DFT results

InSnS (indium tin sulfide) [R-3m, rhombohedral] was studied in rev-vdW-DF2, where its E_form equals -0.3 eV/atom. SnGeSeTe [P21/m] was studied in LDA (remark: doubtful: it includes the strain energy of another functional's geometry), where its E_form equals -0.2 eV/atom. Within PET-MAD-S 1.6 (machine-learned potential), AgCuSn intermetallic [I4/mmm, tetragonal] is found to have an E_form of 0.1 eV/atom. Within PET-OMat-S (machine-learned potential), B6N3PSb2 [P3m1, trigonal] is found to have an E_form of 0.3 eV/atom. Within GGA-PBEsol, Ta2As2SO [P-1] is found to have an E_form of -0.9 eV/atom. La2YIn3Se6 [C2/m] was studied in optB88-vdW (remark: doubtful: it includes the strain energy of another functional's geometry), where its E_form equals -1.5 eV/atom. Within AM05, TiTe [Cmcm] is found to have an E_form of -0.6 eV/atom. Na5InF8 (sodium indium fluoride) [R-3m, rhombohedral] (relaxed from R-3m) was studied in r²SCAN, where its E_form equals -2.9 eV/atom. AlSbSi [P-3m1, trigonal] was studied in BLYP, where its E_form equals -0.1 eV/atom. Mn3FeNi4 intermetallic [P4/mmm, tetragonal] was studied in HSE (remark: doubtful: it includes the strain energy of another functional's geometry), where its E_form equals -0.2 eV/atom. CrNiCo4Al2 intermetallic [R-3m, rhombohedral] was studied in r²SCAN, where its E_form equals -0.2 eV/atom. MnRhPdGa intermetallic [F-43m, cubic] was studied in OFR2, where its E_form equals -0.5 eV/atom.